formula  system  theory  remark  lowest principal value of the elastic dipole (positive if it expands the crystal) (charge 0) [eV]  middle principal value of the elastic dipole (positive if it expands the crystal) (charge 0) [eV]  highest principal value of the elastic dipole (positive if it expands the crystal) (charge 0) [eV]
Si  Ge–vacancy pair, lowest-energy structure on the migration pathway  PBEsol  a rival form or path lies close; the same calculation in r2SCAN missed its lab check  -19.6  -19.0  -2.1